rev-vdW-DF2 predicts that the reaction CH3NC* + O* → CH2NC* + OH* on Mo(110) (remark: this method missed its lab check) has an activation energy relative to the separately adsorbed reactants of 1.74 eV.

HSE06 hybrid DFT gives the hydrogen interstitial in cubic BN (in its lowest form at each charge) (remark: a charge isn't stable at this strain; not checked against measurements) a CTL (+1/0) referenced to the valence band edge, cell volume changed hydrostatically by -1.5% of 4.002 eV and an ε(+1/0) − E_VBM at -2% (001) biaxial strain, lowest-energy orientation of 4.005 eV.

harmonic transition-state theory on rev-vdW-DF2 gives the reaction W(CH3C(CH2)(CH3)N)* → W* + CH3C(CH2)(CH3)N* on Si-terminated tetragonal WSi2(112) (remark: this method missed its lab check on barriers; the saddle has no imaginary mode on a rigid slab; the barrier may be too low, as DFT didn't follow the whole path; a much lower path may exist; an earlier saddle may be higher) a log10(k1/s⁻¹), forward step, T = 200 °C of -4.3, a log10(k1/s⁻¹), forward step, T = 300 °C of -1.5, a log10(k1/s⁻¹), forward step, T = 400 °C of 0.5 and a log10 of the reverse rate constant in s⁻¹ at 300 °C, per site at unit coverages of 3.7.

ωB97X-D3(BJ) gives gaseous CFClI2⁻ (doublet, anion of: chlorofluorodiiodomethane) a max. bond angle Cl-C-I of 111 °, a smallest angle between C–F and C–I bonds at the same C atom of 106 °, a max. bond angle F-C-I of 108 ° and a bond angle ∠(I–C–I) of 115 °.

a collision-limit estimate on ωB97M-V//PBE0-D3(BJ) gives the gas-phase reaction Ca(OtBu)2 → Ca(OtBu) + OtBu (remark: not checked against measurements) a common logarithm of an upper bound on the high-pressure-limit rate constant in s⁻¹ at 200 °C of -27.2, a common logarithm of an upper bound on the high-pressure-limit rate constant in s⁻¹ at 300 °C of -19.2 and a common logarithm of an upper bound on the high-pressure-limit rate constant in s⁻¹ at 400 °C of -13.6.

DFT-LDA predicts that Hf0.5Zr0.5O2:(Sc,Nb) in the polar Pca2₁ phase, on 12.5% and 12.5% of cation sites respectively (stress-free, one quasi-random Hf12Zr12Sc4Nb4O64 cell, single domain, axis 1 the long one and 3 along the polarization as counted from fluorite) (remark: not checked against measurements) has a piezoelectric modulus e33 of -1.61 C/m², a piezoelectric modulus e31 of -1.56 C/m², a piezoelectric modulus e32 of -1.65 C/m², a piezoelectric modulus e15 of -0.27 C/m² and a piezoelectric modulus e24 of 0.75 C/m².

ωB97M-V//ωB97X-D3(BJ) gives the gas-phase dissociative electron attachment e⁻ + Hf(NMe2)2(OMe) → Hf(NMe2)(OMe) + NMe2⁻ (remark: not checked against measurements) a thermochemical onset at 0 K of 3.16 eV.

scalar-relativistic ωB97M-V gives an isolated pair of neutral C and V atoms (lowest electronic state found, head-on collision, by centre-of-mass energy) (remark: not checked against measurements) an internuclear separation at closest approach for E = 1 eV of 1.207 angstrom, an internuclear separation at closest approach for E = 3 eV of 1.158 angstrom, an internuclear separation at closest approach for E = 10 eV of 1.048 angstrom, an internuclear separation at closest approach for E = 30 eV of 0.899 angstrom, an internuclear separation at closest approach for E = 100 eV of 0.705 angstrom and an internuclear separation at closest approach for E = 300 eV of 0.523 angstrom.

rev-vdW-DF2//r2SCAN+rVV10 gives tBuSH adsorbed on α-cristobalite SiO2(101) with 4.9 single silanols per nm² (coverage 0.61 per nm², intact) (remark: the same calculation in r2SCAN+rVV10 missed its lab check) an E_ads (negative for stable adsorption) of -0.59 eV.

HSE06 hybrid DFT gives Ga on Y's site in rhombohedral YOF [R-3m] (remark: the host's gap may be too narrow) a (0/2−) CTL above the VBM of 5.03 eV and a (0/2−) CTL below the CBM of 1.60 eV.

HSE06 + transition-state theory with a kT/h prefactor predicts that nitrogen vacancy near the Si2N2O/Si(001) interface (1.4 Å into the amorphous Si2N2O from interface 1, total charge +1, reaction: among the atoms of the N vacancy + H2, a step that breaks N-Si, Si-Si and H-H and forms Si-H and Si-H) (remark: one path at one site in one model; a more direct path may be much lower; not checked against measurements) has a decadic logarithm of the forward rate constant in 1/s, corrected for zero-point energy, at 125 °C of 0.2, a decadic logarithm of the forward rate constant in 1/s, corrected for zero-point energy, at 400 °C of 5.6, a log10 of the ZPE-corrected reverse rate constant in s⁻¹ at 125 °C of -0.9 and a log10 of the ZPE-corrected reverse rate constant in s⁻¹ at 400 °C of 5.0.

r2SCAN+rVV10 predicts that one H2O molecule on free-standing nanoporous graphene (one C6 ring removed, 6 pore-edge C atoms replaced by O) (at the transition state for passing through) has a highest harmonic vibrational frequency of the guest (sheet fixed) of 3911 cm⁻¹, a frozen-sheet ν̃_harm of the 2nd highest guest mode of 3828 cm⁻¹, a harmonic wavenumber ν̃ of the 3rd highest guest mode (rigid sheet) of 1615 cm⁻¹, a 4th highest harmonic vibrational frequency of the guest with the sheet fixed of 424 cm⁻¹, a 5th highest harmonic vibrational frequency of the guest with the sheet fixed of 401 cm⁻¹ and a 6th highest harmonic vibrational frequency of the guest with the sheet fixed of 312 cm⁻¹.

harmonic transition-state theory on r2SCAN+rVV10//rev-vdW-DF2 gives *CH3CH(CH3)CH2CH(CH3)CH3 → *CH3CH(CH3)CH2C(CH3)CH3 + *H over Ru(10-11) (remark: the same calculation in rev-vdW-DF2 missed its lab check on barriers) a log10(k1/s⁻¹), forward step, T = 200 °C of 6.6, a log10(k1/s⁻¹), forward step, T = 300 °C of 7.7, a log10(k1/s⁻¹), forward step, T = 400 °C of 8.5, a log10 of the reverse rate constant in s⁻¹ at 300 °C, per site at unit coverages of 5.7 and a log10 of the reaction probability per incident gas molecule at 300 °C of -0.2.

LAK on r2SCAN geometries predicts that an In atom (bonded to 5 O; 3.48 Å from the defect) at an O vacancy holding two H (charge 0; as two H on metals; the missing O was bonded to 4 In; nearest metals In at 2.0 Å, In at 2.1 Å, In at 2.9 Å, In at 3.2 Å and In at 3.6 Å) in glassy In2O3 (remark: such values missed their lab check, which had only other elements; a learned potential made the glass; the structure isn't a minimum in HSE06) has a C_Q (e²qQ/h) of ¹¹⁵In of -146 MHz.

ωB97X-D3(BJ) gives gaseous SiF2(NCO) (name: difluoro(isocyanato)silicon) a zero-point energy EZP of 0.541 eV, a lowest vibrational frequency in the harmonic approximation of 20 cm⁻¹ and a highest harmonic vibrational frequency of 2387 cm⁻¹.

HSE06 on r2SCAN geometries gives an O atom (bonded to 3 In and 1 Zn; 3.62 Å from the defect) at interstitial H (charge -1; as H on metal; nearest metals Ga at 1.6 Å, Zn at 2.4 Å, In at 2.7 Å, In at 3.3 Å and In at 3.3 Å) in non-crystalline In–Ga–Zn oxide with [In]:[Ga]:[Zn] = 2:1:1 (remark: such values missed their lab check; a learned potential made the glass; usually not the lowest form at this charge) a nuclear quadrupole coupling constant C_Q of ¹⁷O of -3.22 MHz.